First-principles data

- Ba₂Bi₂O₇ [C2/m], under biaxial strain of -1.2% in the (010) plane: GW (G0W0@r²SCAN) theoretical band gap 2.99 eV
- Be4Zn2Se5Te [P3m1]: MS2 theoretical band gap 2.34 eV
- Ga₆AlAs₆Sb [R3m], under biaxial strain of +3% in the (112̄0) plane: PBEsol energy relative to the unstrained cell 16.91 meV/atom, mean in-plane stress, positive in tension 3.846 GPa
- Ga₃Al₄P₆As [R3m], under biaxial strain of +1.2% in the (0001) plane: PBEsol energy relative to the unstrained cell 3.271 meV/atom, mean in-plane stress, positive in tension 2.154 GPa
- Zn₄S₂SeTe [I4̄2m]: PET-MAD-S 1.6 (machine-learned potential) bulk modulus 62 GPa
- Y₂NiAl₄Si₂ [I4/mmm]: HSE06 density of states within about 0.2 eV of the Fermi level 0.281 states/eV per atom
- Cd₈Se₃Te₅ [P3m1]: r²SCAN volume 32.8 Å³/atom
- ZrPo [P6₃/mmc], uniaxially strained by +1.5% along [11̄00], zero transverse strain: LDA density of states within about 0.2 eV of the Fermi level 0.404 states/eV per atom
- NbC [Immm]: r²SCAN density 7.742 g/cm³, mean distance to the nearest neighbour 2.238 Å, lattice constant a 3.164 Å, lattice constant b 3.166 Å, lattice constant c 4.493 Å, mean distance from the C site to its 2 nearest neighbours 2.238 Å; vs experimental value: NbC (face-centred cubic, Fm-3m): density 7.82 g/cm³
- PrAg₇O₁₂ [Im3̄], +0.75% uniaxial deformation along [110]: r²SCAN (remark: 4f levels left out) theoretical band gap 0.00 eV
- Cs₂AgRhCl₆ [Fm3̄m]: PBEsol median energy of the optical transitions 3.460 eV
- NaGaTe₂ [Cccm]: HSE06 mean electron mass 0.42 m_e
- SnCdSeTe [P63mc], on the lattice of SnZnSeTe: r²SCAN+rVV10 mean electron mass 0.41 m_e
- WRu₆Ti₅ [Cmmm]: PET-OMat-S (machine-learned potential) shear modulus (Hill average) 99.00 GPa, Young's modulus (Hill average) 257.9 GPa, Poisson's ratio (Hill average) 0.302, longitudinal speed of sound in a polycrystal 6.005 km/s, transverse speed of sound in a polycrystal 3.196 km/s, elastic Debye temperature 434.0 K
- Nb4CuTe8 [F-43m]: mBEEF density of states within about 0.4 eV of the Fermi level 0.810 states/eV per atom
- Sr₂YSbO₆ [P2₁/c], at 8 gigapascals: CHGNet 0.3.0 (machine-learned potential) volume 13.7 Å³/atom